| formula | space group | method | result |
|---|---|---|---|
| Co5Pt | Cmmm | PBEsol | theoretical density 12.00 g/cm^3; average nearest-neighbor distance ⟨d_NN⟩ 2.462 Å; cell length a 3.575 Å; unit-cell parameter b 10.60 Å; unit-cell parameter c 3.577 Å; avg. 1NN shell distance (Co site) 2.610 Å |
| Sr4Ag3AuP2Sb2 | Imm2 | r2SCAN | theoretical density 6.259 g/cm^3; average nearest-neighbor distance ⟨d_NN⟩ 2.866 Å; cell length a 4.596 Å; unit-cell parameter b 17.07 Å; unit-cell parameter c 7.955 Å; mean nearest-neighbour (NN) distance of silver for a coordination number of 3 2.657 Å |
| FeCo3 | R-3m | r2SCAN | theoretical density 8.702 g/cm^3; average nearest-neighbor distance ⟨d_NN⟩ 2.481 Å; cell length a 2.500 Å; unit-cell parameter c 24.61 Å; mean distance d_avg of the 12 nearest atoms from the Fe site 2.520 Å |
| Hf3C2 | R-3m | r2SCAN | theoretical density 12.47 g/cm^3; average nearest-neighbor distance ⟨d_NN⟩ 2.263 Å; cell length a 3.287 Å; unit-cell parameter c 23.89 Å; avg. 1NN shell distance (Hf site) 2.294 Å |